Calculated properties

r2SCAN gives ZrPd6Ag (No. 123) a ρλ along the worst axis of 15.3 ×10⁻¹⁶ Ω m².
r2SCAN predicts that MgPd (No. 123) has a ρλ along the worst axis of 13.8 ×10⁻¹⁶ Ω m².
r2SCAN gives VCo3Pt12 (No. 123) a ρλ along the worst axis of 13.6 ×10⁻¹⁶ Ω m² and a spin polarization P of the electric current of -8 %.
r2SCAN predicts that Sr5Pt2Ag (No. 140) has a ρλ along the worst axis of 36.5 ×10⁻¹⁶ Ω m².
r2SCAN gives TbAl4 (No. 74) a ρλ along the worst axis of 31.7 ×10⁻¹⁶ Ω m².
r2SCAN predicts that Sc4Co2PtZn (No. 166) has a ρλ along the worst axis of 36.0 ×10⁻¹⁶ Ω m².
r2SCAN gives Co2Si-type Fe2P a ρλ along the worst axis of 55.0 ×10⁻¹⁶ Ω m² and a spin polarization P of the electric current of 36 %.
r2SCAN predicts that Pu2RuPt3Si4 (No. 115) has a ρλ along the worst axis of 66.6 ×10⁻¹⁶ Ω m².
r2SCAN gives Ca2Rh4GaAs3 (No. 115) a ρλ along the worst axis of 32.5 ×10⁻¹⁶ Ω m².
r2SCAN gives Mg8Pt2Cu (No. 12) a ρλ along the worst axis of 15.3 ×10⁻¹⁶ Ω m².
r2SCAN gives Ta2Nb4Au3C3 (C2/c) a ρλ along the worst axis of 14.6 ×10⁻¹⁶ Ω m².
r2SCAN predicts that PrNiIn4 (No. 63) has a ρλ along the worst axis of 31.5 ×10⁻¹⁶ Ω m².